Q: What does DFT-HSE06 give for (N_Se–V_Se) pair, both in one Se plane, in free-standing trigonal-prismatic (2H) monolayer WSe2 (remark: not checked against measurements)?
A: The binding energy of the complex (positive means attraction) for neutral pair from neutral constituents is 0.04 eV.